DFT results

[PET-OMat-S (machine-learned potential)] tetragonal Al2PbMn in #139: E_form = 0.29 eV/atom
[r²SCAN] tetragonal PtGdCdGe2 in #119: E_form = -0.59 eV/atom
[LDA] hexagonal AlLuCO in #186 (remark: doubtful: it includes the strain energy of another functional's geometry): E_form = -1.84 eV/atom
[PBEsol+D3(BJ)] Cd4S3Te in Cm: E_form = -0.53 eV/atom
[GGA-PBEsol] orthorhombic AlCd4 in #71: E_form = 0.07 eV/atom
[r²SCAN] monoclinic WTiGe2Si2 in #5: E_form = -0.21 eV/atom
[LDA] orthorhombic AgAuO2 in #53 (remark: doubtful: it relaxed to a cell whose proportions differ from the given one's by over 8%): E_form = -0.29 eV/atom
[SG4] rhombohedral RhIr3Sr2 in #166: E_form = -0.16 eV/atom
[rMS-RPBEl] tetragonal PdLaCa in #107: E_form = -0.45 eV/atom
[r2SCAN+SOC] hexagonal SnAu4Sc in #191: E_form = -0.38 eV/atom
[rMS-RPBEl] Fe2Sb2O7 in C2/m (remark: not the ground state; doubtful: it includes the strain energy of another functional's geometry): E_form = -0.99 eV/atom
[WC] rhombohedral Cu4Mo in #166 (remark: doubtful: it includes the strain energy of another functional's geometry): E_form = 0.18 eV/atom
[GGA-PBEsol] cubic OsSrCs2O6 in #225: E_form = -1.77 eV/atom
[GGA-PBEsol] trigonal Nb5TaS6 in #162: E_form = -1.09 eV/atom
[GGA-PBEsol] Li2SrSnTeSe3 in Cm: E_form = -1.06 eV/atom
[GGA-PBEsol] monoclinic TaZr2C2 in #15: E_form = -0.78 eV/atom